Calculated properties

Crystal  Symmetry  Method  Remark  Result
(0001) Nb₄BAs₃ surface  P6₃/mmc  DFT (PBEsol)  -  surface energy 2.50 J/m²
NaTiO₂  Pmmn  DFT (r2SCAN)  -  volume 10.6 Å³ per atom
Mg₂InGa₄  I4/mmm  r2SCAN, from the optical spectrum  -  plasma energy of the free electrons 4.80 eV
LiCrV₂S₄  P3m1  DFT (r2SCAN)  the magnetic order is undecided  largest atomic moment 2.79 μB; magnetisation 0.00 T